Calculated properties

GGA-PBEsol gives the (100) surface plane of Au3BiInSb (space group P2_1/m, monoclinic) (d_slab = 14.8 Å) a work function Φ of 4.22 eV.
HISS predicts that the (001) surface plane of IrNb (space group Pmma, orthorhombic) (d_slab = 14.5 Å) has a calculated bandgap of 0.00 eV. As measured, bulk IrNb (phase not stated) has a band gap of 0 eV (a metal, no gap).
HSEsol predicts that Se3V2 (space group P-1, triclinic) (remark: not the ground state) has a net magnetic moment μ of 0.80 μ_B/atom.
LDA gives a substitutional zirconium impurity at the calcium site in ordered Sr0.5Ca0.5Si2 (space group I-4m2, tetragonal) (1 of 5 replaced) (remark: doubtful: it includes the strain energy of another functional's geometry) a substitutional energy of 0.74 eV.
r²SCAN gives the (100) surface plane of Ba2FO3Y (space group P4/nmm, tetragonal) (d_slab = 6.5 Å) an E_vac − E_VBM of 3.62 eV.
GGA-PBEsol gives Ag2Al2STe3 (space group C2, monoclinic) a formation energy per atom of -0.39 eV per atom.
optB88-vdW predicts that the (110) surface plane of Sc2ZnZr (space group P4/mmm, tetragonal) (d_slab = 4.5 Å) has a work function Φ of 3.62 eV.
HSE06 predicts that BaNiO6SrU (space group F-43m, cubic) (remark: doubtful) has a hole conductivity effective mass (directional harmonic mean) of 1.175 m0 and an ω_max(Γ) of the simulation cell of 791.6 cm⁻¹.
TASK predicts that cubic Pt3Zr has a density of electronic states g(E) within roughly 0.2 eV on either side of the Fermi level of 0.153 states/eV per atom and a ⟨v_F⟩ of 4.013 10⁵ m/s.
HSE12 gives the (010) surface plane of Cl2K (space group C2/m, monoclinic) (d_slab = 4.3 Å) (remark: doubtful: it includes the strain energy of another functional's geometry) a γ_surf of 0.22 J/m².
r²SCAN gives molybdenum mononitride (space group Cmcm, orthorhombic) a cell length a of 2.848 angstrom, a unit-cell parameter b of 4.927 angstrom, a c-axis lattice parameter of 11.39 angstrom, a crystallographic density D_x of 9.140 g/cc, a mean nearest-neighbour distance of 2.155 angstrom and a mean separation ⟨d⟩ between molybdenum and its 6 closest neighbors of 2.175 angstrom. Experiment gives MoN (hexagonal) a density of 9.2 g/cm³ (298 K).
MACE-MPA-0 (machine-learned potential) gives a neutral missing silver atom (10-fold site) in Ag8Ga4Sr (space group C2/m, monoclinic) (26-site supercell, all Δμ = 0 relative to the elemental phases) an energy of formation of 0.48 eV.
SevenNet-0 (machine-learned potential) gives a neutral native tantalum interstitial in HfSSe3Ta (space group P3m1, trigonal) (24-site supercell, all Δμ = 0 relative to the elemental phases) (remark: doubtful: it includes the strain energy of another functional's geometry) an energy of formation of -0.08 eV.
rVV10 predicts that O3SnZr (space group R-3, rhombohedral) has a calculated maximum bandgap in the neighbourhood of the Fermi energy of 2.172 eV and a calculated HOMO-LUMO gap of 2.172 eV.
GGA-PBEsol gives an isolated sheet of OTeZr (space group P4/nmm, tetragonal) (2-layer slab) an E_vac − E_VBM of 5.04 eV.
HISS predicts that the (010) surface plane of HfO8Ti2W (space group Cmmm, orthorhombic) (d_slab = 10.0 Å) (remark: doubtful: it includes the strain energy of another functional's geometry) has a γ_surf of 0.74 J/m².
r²SCAN predicts that a neutral W interstitial in Ti2W2N3 (space group I4/mmm) (35-atom cell, from the pure elements) (remark: doubtful) has an energy of formation of 9.91 eV.
vdW-DF-cx predicts that Nb substituting for Zn in ZnTe (space group P6422) (1 in 12) has a net spin magnetisation per cell of 3.001 Bohr magnetons and a largest on-site spin moment of 2.019 Bohr magnetons.
GGA-PBEsol predicts that InLaSe3Zn (space group P2_1/m, monoclinic) has a Θ_D (elastic) of 189.7 K.
r2SCAN+D3(BJ) predicts that a substitutional chlorine impurity at the tellurium site (next to 3 Bi and 3 Sb) in BiSb3Te3 (space group C2/m, monoclinic) (1 of 18 replaced) (remark: doubtful) has a substitutional energy of -0.54 eV.
rev-vdW-DF2 predicts that a substitutional indium impurity at the zinc site in AlCuPdZn (space group P4mm, tetragonal) (1 of 8 replaced) (remark: doubtful: it includes the strain energy of another functional's geometry) has a substitutional energy of 0.50 eV.
r2SCAN0 predicts that CoIrSi2V2 (space group Pm, monoclinic) has a calculated maximum bandgap in the neighbourhood of the Fermi energy of 2.070 eV and a calculated HOMO-LUMO gap of 2.070 eV.
r²SCAN predicts that the (100) surface plane of HfInPtRh (space group I-4m2, tetragonal) (d_slab = 4.2 Å) has a work function Φ of 4.19 eV.
HSE06 predicts that CrLi2NaO4 (space group I-42m, tetragonal) (remark: doubtful: it includes the strain energy of another functional's geometry) has a formation energy per atom of -1.94 eV per atom.